Relaxed structures from a DFT study of Si on Al's site at the Sb core of the 30° Shockley partial in AlSb (F-43m)

They can include metastable forms and reference structures, such as a clean host or a free molecule. Learned potentials proposed many of the starting structures, and made any amorphous part.

The defect in the dipole's cell (Al287Sb288Si, charge -2, net moment 1 μB), relaxed in r2SCAN:
576
Lattice="23.3494 -21.4254 1.0394 22.1577 21.4254 -0.9375 0 0 17.4789" pbc="T T T"
Sb 13.613 10.23 -0.404
Al 16.153 11.118 -0.266
Al 31.307 11.173 -0.318
Sb 18.733 6.678 -0.22
Sb 26.32 6.676 -0.18
Al 21.261 7.563 -0.18
Al 28.834 7.57 -0.236
Sb 21.237 10.238 -0.191
Sb 28.804 10.243 -0.235
Al 23.764 11.131 -0.182
Sb 16.184 13.802 -0.235
Al 18.723 14.691 -0.154
Al 26.295 14.707 -0.166
Al 26.393 4.003 -0.124
Sb 23.772 13.806 -0.138
Sb 18.789 17.368 -0.059
Sb 26.336 17.38 -0.075
Al 16.542 0.443 0.032
Al 21.328 18.277 -0.029
Al 29.273 -3.122 0.247
Al 14.108 -3.131 0.294
Sb 34.467 -3.914 0.413
Al 11.675 -6.737 0.545
Al 34.447 -6.62 0.52
Sb 11.641 -4.088 0.575
Sb 9.149 -7.597 0.664
Al 6.698 -3.129 0.8
Al 37.027 -3.068 0.91
Sb 6.829 -0.448 0.978
Al 4.35 0.456 1.074
Sb 44.87 -0.466 1.172
Al 42.382 0.447 1.236
Sb 4.616 3.131 1.333
Sb 37.191 -0.407 1.368
Al 7.183 4.002 1.405
Sb 7.242 6.685 1.5
Al 37.58 4.081 1.618
Sb 37.623 6.742 1.657
Al 9.8 7.523 1.69
Sb 12.425 2.935 1.82
Sb 35.072 3.26 1.81
Al 32.59 7.625 1.807
Sb 32.574 10.282 1.835
Al 12.346 11.159 1.754
Al 14.954 3.927 1.94
Sb 14.894 6.625 1.857
Sb 30.098 6.68 1.94
Sb 17.425 10.223 1.931
Al 30.161 4.005 2.003
Sb 22.536 6.674 2.011
Al 17.431 7.538 1.95
Al 25.055 7.562 2.005
Sb 25.023 10.235 1.999
Al 19.959 11.118 1.991
Al 27.541 11.127 1.96
Sb 19.979 13.797 2.033
Sb 27.535 13.796 2.004
Sb 32.742 -0.455 2.117
Sb 20.091 3.114 2.05
Sb 27.657 3.107 2.065
Al 22.607 4.001 2.071
Al 22.509 14.696 2.054
Sb 22.561 17.372 2.148
Al 25.088 18.284 2.129
Sb 17.805 -0.464 2.218
Sb 25.308 -0.461 2.21
Si 12.587 0.278 2.17
Al 20.286 0.445 2.203
Al 27.816 0.434 2.175
Sb 20.396 -18.298 2.399
Al 22.92 -17.394 2.365
Sb 22.994 -14.717 2.444
Al 22.995 -6.691 2.441
Sb 22.935 -4.017 2.362
Al 17.892 -3.135 2.376
Al 25.455 -3.132 2.371
Al 17.976 -13.804 2.506
Al 25.524 -13.826 2.455
Sb 17.981 -11.134 2.53
Sb 25.55 -11.148 2.481
Al 28.085 -10.268 2.534
Al 20.498 -10.249 2.481
Sb 20.476 -7.577 2.457
Sb 28.076 -7.588 2.498
Al 15.438 -6.712 2.53
Sb 15.396 -4.042 2.454
Sb 30.568 -4.016 2.475
Al 33.093 -3.08 2.529
Al 30.61 -6.696 2.577
Al 35.054 0.721 2.617
Sb 33.172 -11.198 2.683
Al 12.953 -10.313 2.653
Sb 12.953 -7.667 2.67
Sb 35.718 -7.565 2.737
Al 10.415 -3.234 2.821
Al 7.89 -6.729 2.869
Al 38.266 -6.708 2.978
Sb 7.893 -4.07 2.961
Sb 38.324 -4.027 3.071
Al 40.887 -3.148 3.173
Sb 3.059 -0.457 3.227
Al 8.024 0.434 3.226
Al 0.574 0.454 3.292
Sb 41.14 -0.477 3.404
Sb 10.439 -0.634 3.524
Al 38.647 0.397 3.508
Sb 8.455 3.08 3.598
Sb 38.8 3.099 3.754
Al 11.064 3.837 3.934
Sb 11.076 6.562 3.894
Al 36.371 7.616 3.865
Al 33.871 4.183 4.006
Sb 33.832 6.822 3.999
Al 13.602 7.525 4.014
Sb 13.612 10.227 3.962
Al 31.311 11.136 4.045
Sb 18.731 6.674 4.149
Al 28.835 7.567 4.131
Sb 28.8 10.234 4.133
Al 16.149 11.123 4.103
Sb 16.174 13.81 4.137
Sb 16.281 3.101 4.161
Sb 31.429 3.108 4.175
Al 18.803 4 4.218
Al 26.389 3.997 4.245
Sb 26.322 6.67 4.188
Al 21.259 7.559 4.188
Sb 21.235 10.234 4.177
Al 23.76 11.126 4.187
Sb 23.766 13.8 4.229
Al 18.715 14.693 4.22
Al 26.288 14.699 4.202
Sb 14.018 -0.456 4.348
Al 31.523 0.411 4.326
Sb 23.879 3.106 4.267
Sb 18.772 17.371 4.323
Sb 26.323 17.372 4.29
Al 21.31 18.278 4.348
Sb 21.542 -0.455 4.404
Sb 29.024 -0.463 4.405
Al 16.514 0.437 4.356
Al 24.043 0.435 4.388
Sb 24.161 -18.293 4.544
Al 21.665 -3.127 4.538
Al 19.144 -17.401 4.601
Al 26.704 -17.392 4.56
Sb 26.783 -14.714 4.642
Al 21.735 -13.825 4.637
Sb 24.263 -7.583 4.637
Al 19.214 -6.691 4.645
Sb 19.158 -4.021 4.569
Sb 26.735 -4.027 4.581
Al 14.112 -3.155 4.62
Al 29.259 -3.126 4.625
Sb 19.215 -14.72 4.675
Al 29.331 -13.845 4.721
Sb 29.364 -11.156 4.732
Sb 21.754 -11.147 4.664
Al 16.723 -10.252 4.728
Al 24.279 -10.259 4.663
Sb 16.704 -7.584 4.711
Al 26.792 -6.701 4.667
Sb 14.217 -11.156 4.831
Al 31.906 -10.27 4.844
Sb 31.92 -7.57 4.786
Sb 34.483 -3.914 4.778
Al 11.694 -6.854 4.879
Al 34.453 -6.622 4.886
Sb 11.693 -4.228 4.899
Sb 9.145 -7.632 5.027
Al 6.676 -3.124 5.171
Al 35.112 0.72 5.233
Al 37.066 -3.103 5.26
Sb 6.739 -0.444 5.388
Al 4.279 0.468 5.438
Sb 44.814 -0.463 5.567
Al 42.319 0.445 5.642
Sb 37.423 -0.476 5.719
Sb 4.612 3.133 5.702
Al 7.196 3.969 5.796
Sb 7.246 6.66 5.874
Al 37.606 4.082 5.959
Sb 37.631 6.742 6.029
Sb 35.115 3.236 6.135
Al 9.803 7.508 6.051
Al 12.345 11.156 6.122
Sb 12.43 3.043 6.188
Sb 14.909 6.662 6.226
Al 32.584 7.634 6.214
Sb 32.573 10.288 6.225
Al 14.957 3.978 6.309
Al 30.152 4.01 6.342
Sb 30.093 6.684 6.311
Al 17.444 7.554 6.319
Sb 17.431 10.234 6.297
Al 27.539 11.12 6.329
Sb 20.087 3.111 6.424
Sb 27.649 3.107 6.436
Al 22.605 3.996 6.442
Sb 22.533 6.67 6.38
Al 25.054 7.558 6.373
Sb 25.02 10.23 6.368
Al 19.965 11.121 6.36
Sb 19.983 13.797 6.399
Sb 27.53 13.788 6.37
Al 22.511 14.694 6.423
Sb 10.374 -0.709 6.548
Sb 32.96 -0.395 6.47
Sb 22.56 17.368 6.513
Al 25.084 18.28 6.495
Sb 17.755 -0.459 6.576
Sb 25.279 -0.464 6.601
Al 12.772 0.399 6.565
Al 20.253 0.44 6.564
Al 27.776 0.434 6.576
Al 22.906 -17.393 6.739
Sb 22.93 -4.019 6.741
Al 17.883 -3.129 6.743
Al 25.449 -3.134 6.747
Sb 20.38 -18.299 6.775
Sb 22.988 -14.715 6.816
Al 25.52 -13.823 6.828
Sb 20.474 -7.576 6.835
Al 22.993 -6.692 6.816
Sb 15.383 -4.022 6.816
Sb 30.592 -3.995 6.839
Al 17.981 -13.801 6.875
Sb 17.982 -11.132 6.906
Sb 25.551 -11.143 6.852
Al 28.087 -10.261 6.904
Al 20.498 -10.248 6.855
Sb 28.086 -7.579 6.866
Al 15.431 -6.698 6.895
Al 30.622 -6.68 6.943
Al 33.124 -3.046 6.886
Sb 33.172 -11.21 7.048
Al 12.953 -10.312 7.04
Sb 12.951 -7.666 7.059
Sb 35.713 -7.567 7.108
Al 10.425 -3.31 7.067
Al 7.884 -6.74 7.229
Sb 7.889 -4.084 7.315
Al 38.259 -6.706 7.359
Sb 38.305 -4.022 7.468
Al 40.865 -3.138 7.557
Sb 3.038 -0.463 7.596
Al 8.146 0.379 7.582
Al 0.569 0.458 7.656
Sb 41.049 -0.46 7.825
Al 38.548 0.474 7.966
Sb 8.503 3.043 7.975
Sb 38.782 3.149 8.141
Al 36.371 7.607 8.241
Al 11.082 3.885 8.319
Sb 11.077 6.596 8.274
Sb 13.615 10.238 8.332
Al 33.869 4.06 8.351
Sb 33.857 6.73 8.361
Al 13.607 7.54 8.387
Al 31.305 11.165 8.416
Sb 16.271 3.106 8.528
Sb 31.393 3.134 8.535
Sb 18.733 6.677 8.52
Al 28.832 7.566 8.504
Sb 21.236 10.236 8.548
Sb 28.801 10.237 8.504
Al 16.156 11.123 8.473
Sb 16.184 13.806 8.504
Al 31.608 0.471 8.614
Sb 23.878 3.106 8.64
Al 18.794 4.001 8.588
Al 26.39 4 8.617
Sb 26.318 6.673 8.56
Al 21.261 7.561 8.559
Al 23.762 11.127 8.557
Sb 23.768 13.802 8.599
Al 18.723 14.692 8.587
Al 26.289 14.702 8.569
Sb 29.102 -0.454 8.741
Al 16.489 0.437 8.746
Sb 18.786 17.368 8.682
Sb 26.328 17.374 8.653
Al 21.324 18.277 8.716
Sb 14.012 -0.472 8.796
Sb 21.501 -0.455 8.778
Al 24.007 0.434 8.767
Sb 24.162 -18.291 8.91
Al 26.705 -17.391 8.93
Sb 19.139 -4.015 8.944
Sb 26.745 -4.019 8.949
Al 21.649 -3.126 8.911
Al 19.143 -17.393 8.981
Sb 26.784 -14.713 9.011
Al 21.734 -13.822 9.01
Sb 21.757 -11.145 9.036
Al 24.282 -10.257 9.034
Sb 24.269 -7.58 9.007
Al 19.2 -6.687 9.018
Al 26.798 -6.695 9.035
Al 14.113 -3.144 9
Al 29.273 -3.122 8.988
Sb 19.213 -14.714 9.05
Al 29.333 -13.847 9.087
Sb 29.365 -11.159 9.098
Al 16.713 -10.247 9.099
Sb 16.687 -7.576 9.084
Sb 14.206 -11.155 9.221
Al 31.907 -10.273 9.207
Sb 31.917 -7.573 9.154
Al 11.679 -6.77 9.237
Sb 34.467 -3.915 9.152
Al 34.448 -6.622 9.258
Sb 11.661 -4.129 9.256
Sb 9.147 -7.607 9.393
Al 6.687 -3.131 9.537
Al 37.027 -3.07 9.651
Sb 6.768 -0.452 9.727
Al 4.3 0.46 9.781
Sb 44.856 -0.468 9.938
Al 42.372 0.446 9.989
Sb 37.194 -0.409 10.111
Sb 4.621 3.128 10.064
Al 7.208 3.961 10.149
Sb 7.25 6.657 10.235
Al 37.58 4.081 10.365
Sb 37.624 6.743 10.412
Al 9.799 7.529 10.425
Al 32.591 7.635 10.548
Al 12.347 11.162 10.493
Sb 10.288 -0.614 10.615
Sb 12.436 3.044 10.559
Sb 35.073 3.261 10.552
Sb 14.913 6.67 10.597
Sb 32.573 10.294 10.578
Al 14.952 3.985 10.678
Al 30.162 4.009 10.743
Sb 30.1 6.686 10.681
Al 17.446 7.56 10.691
Al 25.053 7.562 10.745
Sb 17.434 10.241 10.671
Sb 25.023 10.234 10.738
Al 19.968 11.128 10.731
Al 27.541 11.129 10.697
Sb 27.537 13.797 10.737
Sb 20.08 3.113 10.793
Sb 27.658 3.109 10.806
Al 22.599 3.998 10.812
Sb 22.533 6.672 10.752
Sb 19.986 13.805 10.773
Al 22.517 14.7 10.795
Sb 25.306 -0.46 10.949
Sb 32.745 -0.456 10.856
Al 20.226 0.441 10.949
Al 27.816 0.435 10.915
Sb 22.572 17.376 10.888
Al 25.103 18.286 10.865
Sb 17.722 -0.449 10.974
Al 12.669 0.38 10.954
Sb 20.393 -18.299 11.141
Al 22.915 -17.393 11.108
Sb 22.931 -4.016 11.106
Al 17.863 -3.12 11.121
Al 25.452 -3.131 11.113
Sb 22.993 -14.716 11.185
Al 17.975 -13.799 11.25
Al 25.523 -13.826 11.199
Sb 25.551 -11.148 11.222
Al 20.497 -10.247 11.224
Sb 20.473 -7.574 11.202
Sb 28.078 -7.588 11.235
Al 22.993 -6.689 11.183
Sb 15.363 -4.017 11.203
Sb 30.57 -4.019 11.214
Sb 17.979 -11.128 11.275
Al 28.086 -10.267 11.27
Al 15.416 -6.686 11.273
Al 30.613 -6.699 11.315
Al 33.094 -3.081 11.268
Sb 33.171 -11.194 11.42
Al 12.935 -10.253 11.413
Sb 12.912 -7.59 11.441
Al 10.388 -3.115 11.405
Al 35.056 0.721 11.358
Sb 35.719 -7.563 11.476
Al 7.891 -6.725 11.599
Al 38.267 -6.706 11.719
Sb 7.909 -4.074 11.677
Sb 38.325 -4.026 11.812
Al 40.889 -3.149 11.917
Al 8.223 0.403 11.886
Sb 3.09 -0.457 11.977
Al 0.598 0.451 12.043
Sb 41.14 -0.479 12.158
Al 38.647 0.393 12.255
Sb 8.495 3.067 12.343
Sb 38.802 3.094 12.495
Sb 11.077 6.611 12.643
Al 36.365 7.641 12.607
Al 11.072 3.904 12.668
Al 33.871 4.189 12.747
Sb 33.831 6.829 12.74
Sb 13.617 10.243 12.704
Al 13.609 7.545 12.757
Al 16.155 11.132 12.844
Al 31.317 11.162 12.786
Sb 16.263 3.108 12.898
Sb 31.43 3.111 12.914
Sb 18.73 6.675 12.89
Sb 26.325 6.676 12.928
Al 21.259 7.561 12.93
Al 28.838 7.579 12.871
Sb 21.239 10.237 12.917
Sb 28.806 10.25 12.873
Al 23.764 11.13 12.927
Sb 16.18 13.818 12.878
Al 26.301 14.706 12.941
Sb 23.879 3.108 13.006
Al 18.789 3.998 12.96
Al 26.389 4.001 12.984
Sb 23.777 13.805 12.969
Al 18.722 14.698 12.961
Sb 26.347 17.379 13.026
Sb 21.527 -0.453 13.131
Sb 29.028 -0.463 13.141
Al 16.417 0.439 13.14
Al 24.033 0.436 13.121
Al 31.525 0.413 13.064
Sb 18.782 17.375 13.064
Al 21.324 18.28 13.089
Sb 13.917 -0.466 13.198
Sb 24.169 -18.294 13.281
Al 19.145 -17.401 13.343
Al 26.714 -17.398 13.295
Sb 19.14 -4.012 13.308
Sb 26.737 -4.026 13.319
Al 21.651 -3.124 13.277
Sb 19.217 -14.721 13.415
Sb 26.789 -14.718 13.381
Al 21.737 -13.826 13.378
Al 29.336 -13.844 13.447
Sb 21.757 -11.148 13.403
Al 24.281 -10.259 13.403
Sb 24.266 -7.583 13.375
Al 19.202 -6.683 13.384
Al 26.794 -6.701 13.405
Al 14.081 -3.128 13.385
Al 29.261 -3.127 13.363
Sb 29.366 -11.156 13.465
Al 16.716 -10.235 13.468
Sb 16.688 -7.567 13.452
Sb 31.921 -7.571 13.526
Sb 34.484 -3.914 13.518
Sb 14.204 -11.123 13.578
Al 31.908 -10.27 13.584
Al 11.637 -6.653 13.625
Al 34.454 -6.622 13.627
Sb 11.579 -3.979 13.639
Sb 9.145 -7.601 13.767
Al 6.715 -3.141 13.902
Al 37.065 -3.105 14.001
Al 35.11 0.721 13.973
Sb 6.91 -0.466 14.058
Al 4.418 0.451 14.145
Sb 44.838 -0.462 14.317
Al 42.337 0.444 14.388
Sb 4.635 3.127 14.431
Sb 37.417 -0.478 14.462
Al 7.202 3.997 14.506
Sb 7.25 6.681 14.602
Al 37.605 4.082 14.693
Sb 37.633 6.742 14.757
Al 9.805 7.521 14.804
Sb 12.411 3.041 14.915
Sb 35.115 3.237 14.874
Al 12.347 11.161 14.866
Al 14.939 3.972 15.047
Sb 14.906 6.66 14.969
Sb 30.095 6.693 15.049
Al 32.586 7.648 14.953
Sb 17.433 10.236 15.037
Sb 32.571 10.305 14.965
Al 30.153 4.016 15.08
Sb 22.536 6.674 15.12
Al 17.441 7.555 15.059
Al 25.056 7.564 15.112
Sb 25.026 10.238 15.108
Al 19.967 11.124 15.099
Al 27.545 11.134 15.07
Sb 19.99 13.801 15.139
Sb 27.543 13.804 15.114
Sb 32.958 -0.395 15.21
Sb 20.087 3.113 15.161
Sb 27.651 3.11 15.174
Al 22.605 3.999 15.181
Al 22.521 14.7 15.162
Al 25.112 18.288 15.233
Sb 17.752 -0.453 15.312
Sb 25.283 -0.464 15.329
Al 20.252 0.441 15.298
Al 27.779 0.436 15.31
Sb 22.581 17.375 15.253
Al 12.586 0.385 15.373
Sb 20.388 -18.299 15.513
Al 22.916 -17.397 15.477
Sb 22.931 -4.019 15.472
Al 17.864 -3.123 15.484
Al 25.45 -3.133 15.482
Sb 22.993 -14.718 15.555
Al 17.982 -13.8 15.611
Al 25.525 -13.826 15.566
Sb 17.983 -11.131 15.638
Sb 25.554 -11.146 15.59
Al 28.09 -10.262 15.639
Al 20.5 -10.248 15.59
Sb 20.475 -7.576 15.566
Sb 28.087 -7.579 15.604
Al 15.416 -6.682 15.642
Al 22.993 -6.691 15.551
Sb 15.359 -4.012 15.57
Sb 30.593 -3.995 15.578
Al 33.124 -3.045 15.625
Al 30.623 -6.68 15.683
Sb 33.174 -11.199 15.796
Al 12.931 -10.238 15.77
Sb 12.905 -7.571 15.784
Sb 35.715 -7.564 15.851
Al 10.405 -3.093 15.921
Al 7.898 -6.713 15.976
Al 38.262 -6.704 16.1
Sb 7.918 -4.057 16.067
Sb 38.308 -4.021 16.208
Al 40.868 -3.138 16.295
Sb 3.136 -0.454 16.319
Al 8.137 0.432 16.289
Al 0.639 0.45 16.387
Sb 10.504 -0.565 16.649
Sb 41.05 -0.459 16.561
Al 38.548 0.474 16.703
Sb 8.454 3.09 16.708
Sb 38.784 3.15 16.875
Al 11.051 3.851 17.041
Sb 11.075 6.574 17.027
Al 36.37 7.608 16.96
Al 33.867 4.061 17.088
Sb 33.856 6.731 17.095
Al 13.601 7.528 17.13
Sb 16.279 3.102 17.259
Sb 31.392 3.134 17.272
Al 18.799 4.004 17.326
Al 31.606 0.471 17.353
Sb 23.882 3.108 17.377
Sb 14.064 -0.456 17.525
Sb 21.523 -0.456 17.501
Sb 29.099 -0.454 17.478
Al 24.023 0.435 17.498
Sb 24.176 -18.294 17.647
Al 21.655 -3.127 17.644
Al 19.146 -17.394 17.717
Al 26.718 -17.399 17.661
Sb 26.789 -14.719 17.748
Al 21.737 -13.824 17.746
Sb 24.27 -7.58 17.743
Al 19.204 -6.692 17.749
Sb 19.146 -4.02 17.669
Sb 26.745 -4.02 17.686
Sb 19.215 -14.715 17.785
Al 29.333 -13.839 17.819
Sb 29.364 -11.152 17.837
Sb 21.758 -11.146 17.772
Al 16.716 -10.254 17.832
Al 24.283 -10.257 17.771
Sb 16.692 -7.585 17.811
Al 26.799 -6.697 17.773
Sb 14.205 -11.154 17.92
Sb 31.916 -7.569 17.896
Al 31.906 -10.268 17.953
